Crystal	Symmetry	Functional	Remark	Heat of formation [eV per atom]
InNbO3	P4mm	MS2	doubtful: it includes the strain energy of another functional's geometry	-2.01